Calculations on an O atom (bonded to 1 In and 2 Zn; 3.49 Å from the defect) at an O vacancy (charge 0; the missing O was bonded to 1 In and 2 Zn; nearest metals In at 2.0 Å, Zn at 2.2 Å, Zn at 2.6 Å, Ga at 3.1 Å and Ga at 3.3 Å) in InGaZnO₄ in a low-density amorphous state at 4.75 g/cm³ with r2SCAN (remark: not checked against measurements; a learned potential made the glass; includes a lasting rearrangement of the glass; with the core hole its sign may differ) yield an initial-state O 1s binding energy relative to the average for oxygen in the defect-free film of 0.03 eV and an initial-state contribution to the O 1s binding energy shift, referenced to the same atom with no defect present of 0.08 eV.